With DFT (r2SCAN), we obtain for AsPd5 (C2/m, monoclinic) an elastic stiffness C46 of 12.1 GPa.
Calculations on Zr2TiPd3 (Cmmm) with DFT (r2SCAN) yield a plasma frequency ωp of 3.85 eV, a root mean square (RMS) electron velocity on the Fermi surface of 3.77 ×10⁵ m/s, a ρλ of 13.6 ×10⁻¹⁶ Ω m², a minimum unscreened plasma frequency of 3.02 eV, a maximum plasma frequency of 4.68 eV and a best-axis ρλ of 9.46 ×10⁻¹⁶ Ω m².
Calculations on CaLaNi2 (Amm2) with DFT (r2SCAN) yield a Ca 3d contribution to N(EF) in states per eV per Ca atom of 0.29, a La 5d contribution to N(EF) in states per eV per La atom of 0.83, a La 4f contribution to N(EF) in states per eV per La atom of 0.077 and a Ni 3d contribution to N(EF) in states per eV per Ni atom of 0.45.
Calculations on AgGa2InSc4 (R-3m, rhombohedral) with DFT (r2SCAN) yield a distance between the nearest scandium and gallium atoms of 2.87 angstrom, a distance between the nearest scandium and silver atoms of 2.91 angstrom and a distance between the nearest scandium and indium atoms of 2.98 angstrom.
With DFT (r2SCAN), we obtain for K2N2O5S (Pnma, orthorhombic) an effective hole mass parallel to b of 6.0 m_e, a c-axis hole effective mass of 9.2 m_e and a hole effective mass along the a axis of 26 m_e.
Calculations on Co5Ir (C2/m, monoclinic) with DFT (r2SCAN) yield a relative change in magnetic moment per unit volumetric strain, (dM/M)/(dV/V) of 0.45 and a B of 217 GPa.
Calculations on Ca2GaNi3 (P63/mmc, hexagonal) with DFT (r2SCAN) yield a Ca 3d contribution to N(EF) in states per eV per Ca atom of 0.36, a Ni 3d contribution to N(EF) in states per eV per Ni atom of 0.51, a Ga 4s contribution to N(EF) in states per eV per Ga atom of 0.056 and a Ga 4p contribution to N(EF) in states per eV per Ga atom of 0.61.
Calculations on IrPtRh6 (P4/mmm, tetragonal) with DFT (r2SCAN) yield a ρλ along the worst axis of 5.49 ×10⁻¹⁶ Ω m².
With DFT (r2SCAN), we obtain for AgS2Sc4 (Cmcm, orthorhombic) a real part of the relative permittivity at 633 nm of -1.3 and an Im(ε) at 633 nm of 11.
With r2SCAN+U+rVV10, we obtain for Cl8Cu2OsRb (P-1, triclinic) an average volume per atom of 25 Å^3/atom.
Calculations on Fe4ZnZr5 (P4/mmm, tetragonal) with DFT (r2SCAN) yield a distance between the nearest zirconium and iron atoms of 2.74 angstrom and a distance between the nearest zirconium and zinc atoms of 2.88 angstrom.
With DFT (r2SCAN), we obtain for P3ScY2 (P-3m1, trigonal) an absorptive part of the interband relative permittivity at 0.5 eV of 0.96, an absorptive part of the interband relative permittivity at 0.75 eV of 0.37, an absorptive part of the interband relative permittivity at 1 eV of 6.4, an absorptive part of the interband relative permittivity at 1.25 eV of 12, an absorptive part of the interband relative permittivity at 1.5 eV of 14 and an absorptive part of the interband relative permittivity at 2 eV of 11.